Formula  System  Theory  Remark  Result
(0001) surface of β-Si3N4 covered with NH2 (6.0 nm⁻²) and NH (6.0 nm⁻²)  reaction N-H* + TiF4 → N-TiF3* + HF (first ligand exchange), 1.50 nm² supercell  rev-vdW-DF2//r2SCAN+rVV10  r2SCAN+rVV10 missed its lab check on barriers  energy barrier relative to the adsorbed reactants 1.30 eV; energy of the transition state with respect to the infinitely separated reactants 0.28 eV; backward activation energy from the adsorbed product complex 0.01 eV; overall energy barrier including desorption (largest rise from any state to a subsequent one) 1.47 eV
otherwise clean Si0.5Ge0.5(001)-(2×1) coherently strained to Si (−2.0% strain)  reaction BCl* → B* + Cl* (decomposition of an adsorbed fragment; the group's Cl moves to a surface Ge atom that is bonded to its site) bridging neighbouring atoms of two dimers in one row (Si and Si), 2.36 nm² surface cell  rev-vdW-DF2//r2SCAN+rVV10  r2SCAN+rVV10 missed its lab check on barriers; a state with two lone dangling bonds may have a lower, spin-polarized form; one random arrangement of the alloy; the reference surface relaxed to a lower form  activation energy 1.32 eV; reverse reaction barrier 0.84 eV
NH2/H-terminated AlN(10-10), with one NH2 per surface Al and one H per surface N  reaction N-H* + AlBr3 → N-AlBr2* + HBr (first ligand exchange), 0.93 nm² surface cell  ωB97M-V//r2SCAN+rVV10  r2SCAN+rVV10 missed its lab check on barriers  E_a, largest rise from a local minimum to a saddle point 0.61 eV; reverse barrier (largest rise from a minimum to a saddle) 0.66 eV
otherwise H-covered Al0.5Ga0.5N(0001)  reaction NH2* + H* → NH3(g) (recombinative desorption) at two neighbouring top atoms (Ga-NH2 and Ga-H), H on three of every four top atoms, 1.02 nm² cell  r2SCAN+rVV10  this method missed its lab check on barriers; one random arrangement of the alloy; the surface rearranged as it relaxed  forward energy barrier from the beginning of the minimum-energy path 1.87 eV; backward activation energy from the adsorbed product complex 0.49 eV; overall energy barrier including desorption (largest rise from any state to a subsequent one) 3.21 eV
α-cristobalite SiO2(101) surface with 4.9 single silanols/nm²  etch step (*O)3SiCl + HCl(g) + H2O(g) → (*O)2SiCl2 + *OH + H2O(g) (HCl breaking the Si-O back bond, with H2O as the proton's relay), 1.63 nm² surface cell  r2SCAN+rVV10  this method missed its lab check on barriers; a higher saddle may lie on the way; a lower path may exist; a proton is already shared or passed in the adsorbed state  activation barrier relative to the adsorbed reactants 2.23 eV
Cl-terminated Si(100)-(2×1), one Cl per dimer atom  etch step (*Si)SiCl3 + *Si-Cl → *Si-*Si + SiCl4(g) (SiCl4 leaving, with a neighbour's Cl; once the site has reacted with 2 Cl2), 1.18 nm² surface cell  RPBE//r2SCAN+rVV10  r2SCAN+rVV10 missed its lab check on barriers; includes the strain of a crowded layer  energy barrier referenced to an intermediate 0.11 eV
hydroxylated α-Al2O3(0001) with 15.3 bridging OH per nm²  reaction O-H* + O-In(OH)2* → (O)2In(OH)* + H2O (condensation; following O-H* + InMe3 → O-InMe2* + CH4 and then O-InMe2* + H2O → O-InMe(OH)* + CH4 and then O-InMe(OH)* + H2O → O-In(OH)2* + CH4; the grafted In is bonded to one O and two OH of the surface), 1.37 nm² supercell  rev-vdW-DF2//r2SCAN+rVV10  not checked against measurements  activation energy 0.72 eV; backward activation energy from the adsorbed product complex 0.11 eV; overall energy barrier including desorption (largest rise from any state to a subsequent one) 1.25 eV
a-Si2N2O (1.7 NH2 nm⁻², 3.4 OH nm⁻², 3.4 NH nm⁻²)  etch step (*N)(*O)2Si(NH2) + HF(g) + NH3(g) → (*O)2SiF(NH2) + *NH + NH3(g) (HF breaking the Si-N back bond, with NH3 as the proton's relay), Si site with initial bond lengths Si-O 1.63, 1.64 Å and Si-N 1.71, 1.72 Å, breaking the 1.72 Å bond, 1.18 nm² cell  HSE06-D3(BJ)//r2SCAN+rVV10  r2SCAN+rVV10 missed its lab check on barriers; a higher saddle may lie on the way; a proton is already shared or passed in the adsorbed state; its edge-sharing tetrahedra may be unusually reactive; one patch of a glass that a learned potential made; one site of one small amorphous model; other bonds change too; the surface is metastable, as it has a lower form  activation barrier relative to the adsorbed reactants 1.40 eV
clean InAs(001) β2(2×4)  reaction CCl4(g) → CCl3* + Cl* (dissociative adsorption; CCl3 goes to the As atom and Cl to the In atom) at a threefold atom at the trench's edge and the dimer atom that it bears (bare In and bare As), 2.96 nm² surface cell  RPBE//r2SCAN+rVV10  r2SCAN+rVV10 missed its lab check on barriers; its electronic state is in doubt  activation barrier relative to the adsorbed state 0.39 eV; TS energy vs. separated reactants 0.65 eV; reverse reaction barrier 1.77 eV; energetic span δE, max(E_j − E_i) with state j after state i 0.65 eV
H-covered diamond(110)  reaction Cl(g) + H* → HCl(g) (abstraction by a radical) at a surface C atom, 1.07 nm² cell  HSE06-D3(BJ)//r2SCAN+rVV10  r2SCAN+rVV10 missed its lab check on barriers; its electronic state is in doubt; no saddle was found; the surface has already gained unpaired spins  activation barrier relative to the adsorbed state 0.53 eV
Ge(100)-(2×1), with one H on each dimer atom  etch step (*Ge)GeBr3 + Br(g) → *Ge• + GeBr4(g) (Br• breaking the last Ge-Ge back bond; once the site has reacted with 2 HBr), 1.28 nm² cell  rev-vdW-DF2//r2SCAN+rVV10  r2SCAN+rVV10 missed its lab check on barriers; a barrierless path may exist; its electronic state is in doubt; semilocal DFT tends to lower or remove radicals' barriers  activation energy referenced to the starting configuration of the path 0.31 eV; backward barrier from the adsorbed product state 0.74 eV
clean GaAs (110)  reaction PH3(g) → PH2* + H* (dissociative adsorption; PH2 goes to the Ga atom and H to the N atom) at two bonded surface atoms (bare Ga and bare N), 1.35 nm² surface cell  ωB97M-V//r2SCAN+rVV10  r2SCAN+rVV10 missed its lab check on barriers  activation barrier relative to the adsorbed state 1.17 eV; TS energy vs. separated reactants 0.38 eV; reverse reaction barrier 2.06 eV
non-crystalline GeSe2  reaction Ge-Se + HF → Ge-F + H-Se of one molecule with one Ge-Se bond, for the bond with the lowest-energy transition state found  rev-vdW-DF2 on r2SCAN+rVV10 geometries  barely checked against measurements; a learned potential made the glass; probably about 0.2 eV too low, to judge by coupled cluster on molecules  E_TS − E(lowest state of the molecule beside the bond) 0.41 eV
non-crystalline ZnSnO3  reaction Sn-O + NH3 → Sn-NH2 + H-O of one molecule with one Sn-O bond, for the bond with the lowest-energy transition state found  rev-vdW-DF2 on r2SCAN+rVV10 geometries  barely checked against measurements; a learned potential made the glass; probably about 0.2 eV too low, to judge by coupled cluster on molecules; the search is unsure in glasses with a metal; the attacked bond doesn't fully break; a higher saddle may lie on the way  E_TS − E(lowest state of the molecule beside the bond) 0.55 eV
hydrogenated amorphous silicon, with 10% H (modelled as H12Si108)  reaction Si-Si + CH3OH → Si-OCH3 + H-Si of one molecule with one Si-Si bond, at one 2.36 Å bond picked as typical, with the attacked Si bonded to 4 Si, and the leaving Si to 4 Si at angles of 88°, 102° and 111° to the bond  rev-vdW-DF2 on r2SCAN+rVV10 geometries  barely checked against measurements; a learned potential made the glass; probably about 0.2 eV too low, to judge by coupled cluster on molecules; the highest of 3 saddles  E_TS − E(lowest state of the molecule beside the bond) 2.83 eV
ScF3 (100) facet at its site of sixfold coordination  ligand transfer F* + BCl3 → Cl* + BFCl2, which hands Cl to a top Sc atom (originally bonded to 6 F), 1.62 nm² surface cell  rev-vdW-DF2//r2SCAN+rVV10  r2SCAN+rVV10 missed its lab check on barriers  activation barrier relative to the adsorbed state 0.27 eV; E_TS relative to the separated reactants -0.66 eV; backward barrier from the adsorbed product state 0.82 eV; overall barrier including desorption (largest rise from any state to a later one) 1.05 eV
HfF4(100) facet  ligand transfer F* + BCl3 → Cl* + BFCl2, which hands Cl to a top Hf atom (originally bonded to 6 F; already with 2 Cl in place of as many F), 1.52 nm² surface cell  HSE06-D3(BJ)//r2SCAN+rVV10  r2SCAN+rVV10 missed its lab check on barriers; other bonds change too  activation barrier relative to the adsorbed state 0.65 eV; E_TS relative to the separated reactants 0.31 eV; backward barrier from the adsorbed product state 0.67 eV; overall barrier including desorption (largest rise from any state to a later one) 0.65 eV
Cl-covered Mo(110) (5.4 Cl atoms per nm² on the terrace)  etch step *MoOCl2 + *Cl → MoOCl3(g) (the Mo is an adatom, and takes Cl from the terrace), 1.12 nm² surface cell  rev-vdW-DF2//r2SCAN+rVV10  not checked against measurements; a structure isn't fully relaxed; the saddle may be that of another motion  activation energy 0.38 eV
clean iridium (111) surface  reaction TiCl4 → TiCl3* + Cl* (dissociative adsorption), 1.02 nm² surface cell  RPBE//r2SCAN+rVV10  r2SCAN+rVV10 missed its lab check on barriers; a lower path may exist  activation barrier relative to the adsorbed state 0.34 eV; TS energy vs. separated reactants 0.31 eV; reverse reaction barrier 0.14 eV
non-crystalline GeSe  reaction Ge-Se + CH3OH → Ge-OCH3 + H-Se of one molecule with one Ge-Se bond, averaged over 3 representative bonds  r2SCAN+rVV10  barely checked against measurements; a learned potential made the glass; probably about 0.2 eV too low, to judge by coupled cluster on molecules; many such bonds gave no path; at some sites a higher saddle may lie on the way  E_TS − E(lowest state of the molecule beside the bond) 2.20 eV
hydroxylated (001) surface of monoclinic HfO2, bearing 7.6 bridging OH groups per square nanometre  reaction O-H* + AlCl3 → O-AlCl2* + HCl (first ligand exchange), 1.06 nm² surface cell  rev-vdW-DF2//r2SCAN+rVV10  r2SCAN+rVV10 missed its lab check on barriers  activation barrier relative to the adsorbed state 0.86 eV; TS energy vs. separated reactants -1.66 eV; reverse activation energy from an intermediate 0.67 eV
clean aluminum (111) surface  reaction NH3 → NH2* + H* (dissociative adsorption), 1.10 nm² surface cell  r2SCAN+rVV10  this method missed its lab check on barriers  activation barrier relative to the adsorbed state 1.35 eV; TS energy vs. separated reactants 0.59 eV; reverse reaction barrier 0.62 eV
(100)-oriented MgO with a clean surface  ligand transfer O* + PCl3 → O-PCl2* + Cl*, which hands Cl to a top Mg atom (originally bonded to 5 O), 1.41 nm² surface cell  HSE06-D3(BJ)//r2SCAN+rVV10  not checked against measurements; a higher saddle may lie on the way; the saddle covers only a later part of the step; the saddle may be that of another motion  activation barrier relative to the adsorbed state 0.50 eV; E_TS relative to the separated reactants -1.39 eV
bare RuO2(110)  reaction ZnEt2 → ZnEt* + Et* (dissociative adsorption), 1.18 nm² cell  rev-vdW-DF2//r2SCAN+rVV10  r2SCAN+rVV10 missed its lab check on barriers; a lower path may exist; its electronic state is in doubt; r2SCAN+rVV10's magnetism here may be an artefact  activation barrier relative to the adsorbed state 0.21 eV; TS energy vs. separated reactants -1.15 eV; reverse reaction barrier 0.98 eV; energetic span δE, max(E_j − E_i) with state j after state i 0.21 eV
bare bixbyite Y2O3(111)  etch step *Y + *OH + HF(g) → *Y-F + H2O(g) (HF turning OH into H2O; once the site has reacted with 1 HF), 1.94 nm² cell  RPBE//r2SCAN+rVV10  not checked against measurements; a higher saddle may lie on the way; the barrier may be largely the molecule's release from another site  activation barrier relative to the adsorbed reactants 1.03 eV; E_TS (relative to separated reactants) 0.26 eV; backward barrier from the surface-bound products 1.29 eV
a-Ta2O5 with 4.7 OH/nm²  reaction O-Hf(NMe2)3* + H2O → O-Hf(NMe2)2(OH)* + HNMe2 (co-reactant's ligand exchange; following O-H* + Hf(NMe2)4 → O-Hf(NMe2)3* + HNMe2; the grafted Hf is bonded to one O and one OH of the surface), 1.27 nm² surface cell  RPBE//r2SCAN+rVV10  r2SCAN+rVV10 missed its lab check on barriers; a barrierless path may exist; a lower path may exist; one patch of a glass that a learned potential made; the starting surface has a lower form  activation barrier relative to the adsorbed state 0.05 eV; TS energy vs. separated reactants -0.08 eV
hydroxylated wurtzite ZnO(0001), with 5.6 bridging OH per nm²  reaction O-ZnEt* + H2O2 → O-Zn(OEt)* + H2O (oxidant's insertion; following O-H* + ZnEt2 → O-ZnEt* + C2H6; the grafted Zn is bonded to one O and one OH of the surface), 1.08 nm² cell  r2SCAN+rVV10  not checked against measurements; a higher saddle may lie on the way; other bonds change too; the polar slab has an unscreened field; the saddle covers only a later part of the step  reaction barrier referenced to the starting point of the path 3.45 eV; TS energy vs. separated reactants -2.08 eV